DFT results

r2SCAN gives HfSbTe (space group No. 71) a resistivity at 300 K of a square wire 8 nm wide in r2SCAN of 87.3 μΩ cm.
PBE gives PbLaTe (space group No. 129) a net magnetic moment of 0.00 μB/atom.
r2SCAN, harmonic gives Li2CaF4 (space group No. 139) a lowest optical phonon at Γ (negative if imaginary) by r2SCAN of 60 cm⁻¹, a highest phonon at Γ without the LO shift by r2SCAN of 606 cm⁻¹, a lowest phonon among the waves that double the cell (negative if imaginary) by r2SCAN of 32 cm⁻¹, a most imaginary phonon (negative, or 0 if there is none) by r2SCAN of 0 cm⁻¹, a top of the phonon spectrum by r2SCAN of 655 cm⁻¹ and a mean phonon frequency by r2SCAN of 303 cm⁻¹.
r2SCAN+rVV10 predicts that GaSeBr (space group P3m1) has a hole mass in the heaviest direction of 4.78 mₑ, a holes' distance to the next band at their edge of 0.00 eV, an electrons' least distance to the next band, among the states near their edge of 3.41 eV, a holes' least distance to the next band, among the states near their edge of 0.00 eV and a mean electron mass within the layers of 0.16 mₑ.